compound	symmetry	system	theory	calculated absorption onset relative to the band gap [eV]	RI at 589 nm	Δn(589 nm)
C28H2O10N28S4	P-1	gap: HSE06, wavelength: 589, thickness: 500	an independent-particle absorption spectrum (r2SCAN, shifted to HSE06's gap)	1.19	2.01	0.907